1. α-cristobalite SiO2(101) with 2.4 OSiMe3 and 2.4 OH per nm², etch step (*O)Si(CH3)3 + HF(g) + MeOH(g) → (*O)SiF(CH3)2 + CH3OH(g) + CH4(g) (HF replacing CH3, with MeOH as the proton's relay), 1.63 nm² cell: ωB97M-V//r²SCAN+rVV10 with a CCSD(T) cluster correction (remark: not checked against measurements) co-adsorption energy of both molecules before reaction (negative if bound) -1.21 eV, reaction energy (from the separated reactants to the separated products) -1.78 eV, reaction energy (from the separated reactants to the adsorbed products, before desorption) -2.71 eV
2. β-Si3N4(0001) with a mixed termination of 6.0 NH2 nm⁻² and 6.0 NH nm⁻², etch step (*N)2SiF2 + HCl(g) + NH3(g) → (*N)SiClF2 + *NH + NH3(g) (HCl breaking the Si-N back bond, with NH3 as the proton's relay; once the site has reacted with 1 HF; the site also has a dative bond to *NH2), lateral cell size: 1.50 nm²: HSE06-D3(BJ)//r²SCAN+rVV10 (remark: not checked against measurements; a proton is already shared or passed in the adsorbed state) co-adsorption energy of both molecules before reaction (negative if bound) -1.66 eV
3. H/Si0.5Ge0.5(100)-(2×1) at a coverage of one H on each dimer atom, etch step (*Ge)(*Si)SiF2 + HF(g) + H2O(g) → (*Ge)SiF3 + *SiH + H2O(g) (HF breaking the Si-Si back bond, with H2O as the proton's relay; once the site has reacted with 1 HF), the Si whose 2.35 Å bond is severed, initially bonded to F (1.60, 1.61 Å), Si (2.35 Å) and Ge (2.39 Å), simulation cell of 1.22 nm²: HSE06-D3(BJ)//r²SCAN+rVV10 with a ωB97M-V cluster correction (remark: not checked against measurements; one random arrangement of the alloy) co-adsorption energy of both molecules before reaction (negative if bound) -0.73 eV, reaction energy (from the separated reactants to the separated products) -1.33 eV, reaction energy (from the separated reactants to the adsorbed products, before desorption) -1.44 eV, desorption energy of the gaseous product 0.11 eV
4. Si(100)-(2×1) with mixed OH/H termination, one OH and one H on every dimer, all OH on a common side of the row, etch step (*Si)2(*SiH)Si(OH) + HF(g) + H2O(g) → (*Si)2SiF(OH) + *SiH2 + H2O(g) (HF breaking the Si-Si dimer bond, with H2O as the proton's relay), in-plane supercell area: 1.18 nm2: RPBE//r²SCAN+rVV10 (remark: not checked against measurements; the surface is metastable, as it has a lower form) co-adsorption energy of both molecules before reaction (negative if bound) -0.72 eV